Crystal  Symmetry  Case  Method  Result
alpha-MnAs  P63/mmc  (10-10) slab  r²SCAN  surface energy γ 0.88 J/m²
Tb2Se3  Pnma  -  HSE06+D3  ρ 7.87 g/cm3; energy above the convex hull of competing phases -86 meV/atom